r2SCAN+rVV10 gives the band of the rock of CH3 bonded to N (mixed with the antisymmetric N-C stretch of CH3 bonded to N; the 4th highest in wavenumber of 4 such; 4 modes per cell) at the reacting site after the step O-H* + SiMe2(NMe2)2 → O-SiMe(NMe2)2* + CH4 on SiO₂(101) (α-cristobalite, 4.9 single silanols/nm²) (1.6 nm² per periodic cell) (remark: such values missed their lab check in r2SCAN+rVV10; the product may have lower forms) a mean harmonic wavenumber weighted by IR intensity of 1107 1/cm and a harmonic frequency with H replaced by D of 843 1/cm.